First-principles data

1. AuCu in P-6m2: sX-LDA calculated band gap 0.00 eV
2. Cu2ZrTe3 in C2/m, at 8 GPa: HSEsol calculated band gap 0.00 eV
3. GaAlN2 in R-3m, at 16 GPa: PBEsol calculated band gap 2.72 eV
4. wurtzite AlN in P63mc, +1.12% shear strain between [0001] and [11-20]: optB88-vdW calculated band gap 4.31 eV; vs measured: unstrained AlN (wurtzite, P63mc): band gap 6.2 eV (300 K, direct)
5. Na2TiF6 in P-31m: SCAN0 calculated band gap 8.36 eV
6. ZnTl2Se4 in I-4: HSE06 calculated band gap 1.03 eV
7. CaIn2Sn2 in P-3m1, on the lattice of CaIn2Ge2: HSE06 calculated band gap 0.00 eV
8. Dy2Ni2Te in P-6m2: HSE12s calculated band gap 0.00 eV
9. Si7C in Pmm2, +1.2% uniaxial strain along [010]: LDA calculated band gap 0.00 eV
10. LaMgZn2Al2 in P-3m1: MS2 calculated band gap 0.00 eV
11. Ni3In2Bi in P6/mmm: PBEsol+DMFT calculated band gap 0.00 eV
12. RaBaSe2 in R-3m: WC calculated band gap 2.01 eV
13. In2Ga2Al3As7 in R3m: PBE0-1/3+SOC calculated band gap 1.98 eV
14. beta-aluminium titanate, +1% uniaxial strain along [001]: HSE06 calculated band gap 4.78 eV
15. Gd3ZrO in P-4m2, -4.5% uniaxial strain along [001], other dimensions held: HSE06 calculated band gap 0.00 eV
16. TiNi2Ge in P63/mmc: HSE06 calculated band gap 0.00 eV
17. Hg3SnS2Te2 in P3m1, at 6 GPa: r2SCAN calculated band gap 0.00 eV
18. TaVCu6Zn4 in I4/mmm, at 5 GPa: HSE06 calculated band gap 0.00 eV
19. CaNiLiGa in R3m: M11-L calculated band gap 0.00 eV
20. TiIrZnAl in F-43m: HSE06 calculated band gap 0.72 eV
21. Cs3AgMoWO8 in P3m1, on the lattice of Cs3NaMoWO8: LDA calculated band gap 3.49 eV
22. Zn2SeTe in P4/mmm: r2SCAN calculated band gap 0.00 eV; vs measured: ZnSe0.5Te0.5 (alloy, F-43m): band gap 2.12 eV
23. Zn2GeSiP4 in I-4: LDA calculated band gap 1.06 eV
24. SrCd2O3 in P-3m1: PBEsol+D3 calculated band gap 0.74 eV